compound, space group, method, calculated lowest direct bandgap [eV]
CrV2MoO6, "R3, #146", HSE06, 2.34